Computed values

tetragonal Pt₃LaP (P4/nmm, tetragonal)
functional: a learned potential, quasi-harmonic to first order, on a structure that the potential relaxed and DFT didn't
mean linear thermal expansion at 300 K by a learned potential: 10.2 10⁻⁶/K
mean linear thermal expansion from 300 to 1000 K by a learned potential: 10.6 10⁻⁶/K
mean Grüneisen parameter at 300 K by a learned potential: 2.44
thermal pressure coefficient at 300 K by a learned potential: 5.29 MPa/K
thermal expansion along a at 300 K by a learned potential: 16.0 10⁻⁶/K
thermal expansion along b at 300 K by a learned potential: 16.0 10⁻⁶/K

CaAg2SnPo4 (I-42m)
functional: HSE06
theoretical band gap: 0.55 eV

CsCl-type CaHg (Pm-3m)
functional: r2SCAN
formation energy: -0.60 eV per atom
experiment: formation enthalpy -114 kJ/mol (298 K, Knudsen effusion mass spectrometry)

tetragonal PtPaP (I4₁md, tetragonal)
functional: r2SCAN
formation energy: -1.23 eV per atom